{"compound": "YBiO4 (001) surface", "space_group": "P2/c", "system": "10.9 Å film", "method": "r2SCAN+D3(BJ)", "electron affinity (EA) [eV]": 6.12}
{"compound": "Ga2Al2NP3 (010) surface", "space_group": "Cm", "system": "3.7 Å film", "method": "DFT-LDA", "electron affinity (EA) [eV]": 3.74}
{"compound": "TlHgCl3", "space_group": "Pnma", "system": "(010) surface, 4.3 Å film", "method": "GGA-PBEsol", "electron affinity (EA) [eV]": 3.94}
{"compound": "TiGeO4 (100) surface", "space_group": "C2/m", "system": "4.7 Å film", "method": "GGA-PBEsol", "electron affinity (EA) [eV]": 4.43}
{"compound": "SnGeBi2Se5 (010) surface", "space_group": "Cm", "system": "8.7 Å film", "method": "HISS+SOC", "electron affinity (EA) [eV]": 4.54}
{"compound": "LiScSi2O6 pyroxene (001) surface", "space_group": "C2/c", "system": "5.0 Å film", "method": "r²SCAN", "electron affinity (EA) [eV]": 2.79}
{"compound": "InGaSTe", "system": "two-dimensional (2D) nanosheet", "method": "HISS", "remark": "doubtful", "electron affinity (EA) [eV]": 4.06}
{"compound": "PbCO2Cl", "space_group": "C2/m", "system": "(110) surface, 4.1 Å film", "method": "r²SCAN", "electron affinity (EA) [eV]": 3.41}
{"compound": "YZnPS", "space_group": "R-3m", "system": "two-dimensional (2D) nanosheet, 2 layers", "method": "r2SCAN+D3(BJ)-ATM", "electron affinity (EA) [eV]": 5.07}
{"compound": "HgTeSe2", "space_group": "C2/m", "system": "two-dimensional (2D) nanosheet, 5 layers", "method": "TPSS", "electron affinity (EA) [eV]": 4.39}
{"compound": "Na4CdAs2", "space_group": "R-3m", "system": "(11-20) surface, 5.1 Å film", "method": "r²SCAN", "electron affinity (EA) [eV]": 2.29}
{"compound": "pyrite-type GeN2", "space_group": "Pa-3", "system": "(001) surface, 7.0 Å film", "method": "GGA-PBEsol", "electron affinity (EA) [eV]": 4.04}
{"compound": "BaZnCl4 (001) surface", "space_group": "Pbcn", "system": "6.8 Å film", "method": "HSE", "electron affinity (EA) [eV]": 2.57}
{"compound": "InSbSnS (11-20) surface", "space_group": "R3m", "system": "4.8 Å film", "method": "r²SCAN", "electron affinity (EA) [eV]": 3.85}
{"compound": "YWN3", "space_group": "C2/m", "system": "(010) surface, 3.6 Å film", "method": "HSE", "electron affinity (EA) [eV]": 3.87}
{"compound": "NaIn2I3 (001) surface", "space_group": "Immm", "system": "14.3 Å film", "method": "r²SCAN", "electron affinity (EA) [eV]": 3.09}